Ta2Se [C2/m] by r²SCAN => net magnetization 0.0 μ_B/atom
ZnAg₂GeTeS₃ [Cm] by r²SCAN => net magnetization 0.0 μ_B/atom
Sr2Ta5O9 [P4/mmm] by r²SCAN => net magnetization 0.0 μ_B/atom
AgPF6 [Fm-3m] by r2SCAN+rVV10 => net magnetization 0.0 μ_B/atom
HgCdTeSe [R3m] by r2SCANh => net magnetization 0.0 μ_B/atom
CoMnP₂ [Pmn2₁] by r²SCAN => net magnetization 0.0 μ_B/atom
Ta₂HfUC₄ [R3m] by r²SCAN (remark: the magnetic order is undecided) => net magnetization 0.2 μ_B/atom
CdI2-type hafnium disulphide by r2SCAN+D4 => net magnetization 0.0 μ_B/atom
GaFe₁₄Ge [P4/mmm] by r²SCAN => net magnetization 2.3 μ_B/atom
Ni5Pt4 [I4/mmm] by r²SCAN => net magnetization 0.7 μ_B/atom
GdIrSb [Pnma] by r2SCAN+rVV10 (remark: the magnetic order is undecided) => net magnetization 0.0 μ_B/atom
zincblende calcium monoselenide by r2SCAN+rVV10 => net magnetization 0.0 μ_B/atom
Sc₃Sb₂ [P4/nmm] by r2SCAN+rVV10 (remark: the magnetic order is undecided) => net magnetization 0.1 μ_B/atom
CaZnSn [P63/mmc] by r²SCAN => net magnetization 0.0 μ_B/atom
yttrium tungstate [C2/c] by r²SCAN => net magnetization 0.0 μ_B/atom
TaHfB₄ [P6/mmm] by r²SCAN => net magnetization 0.0 μ_B/atom